DFT results

[r2SCAN+rVV10 with HSE06 band edges] sodium fluoride (100)/Ca2AsI(10-14) interface: valence offset (film less substrate) = -5.80 eV, conduction offset (film less substrate) = 0.930 eV
[r2SCAN+rVV10] cadmium telluride (111)B on tungsten disulfide (0001): work of separation = 0.200 J/m², shortest distance across = 3.70 Å, interface dipole = -0.0597 eV
[r2SCAN+rVV10] hafnium monosilicide (210) on aluminum nitride (11-20): shortest distance across = 2.16 Å, interface dipole = 0.542 eV
[r²SCAN] boron arsenide (110) with a scandium monosilicide overlayer: interface energy = 0.310 J/m²
[r2SCAN+rVV10] rhodium silicide (100) on monoclinic zirconia(11-1): shortest distance across = 1.68 Å, interface dipole = 0.681 eV
[r2SCAN+rVV10 with HSE06 band edges] indium phosphide (110)/cadmium tin phosphide (110) interface: valence offset (film less substrate) = -0.0377 eV, conduction offset (film less substrate) = 0.145 eV
[r2SCAN+rVV10] RuC3O3Br2 [C2/m]: volume = 18.9 Å³ per atom
[r2SCAN+rVV10] lithium fluoride (100) on praseodymium oxyiodide (001): work of separation = 0.205 J/m², shortest distance across = 3.18 Å, interface dipole = -0.0881 eV
[r2SCAN+rVV10] tellurium(10-10) on yttrium fluoride (010): work of separation = 0.216 J/m², shortest distance across = 3.04 Å, interface dipole = -0.0915 eV
[r2SCAN+rVV10] titanium dioxide (101) [I4_1/amd] on cubic gallium nitride (110): work of separation = 0.827 J/m², shortest distance across = 1.92 Å, interface dipole = 0.105 eV
[r2SCAN+rVV10] sodium chloride (100) on CsCuO(010): work of separation = 0.279 J/m², shortest distance across = 2.24 Å, interface dipole = 1.73 eV
[r2SCAN+rVV10] lanthanum hafnate (110) on dicopper tin trisulfide (010): work of separation = 0.941 J/m², shortest distance across = 2.00 Å, interface dipole = -1.08 eV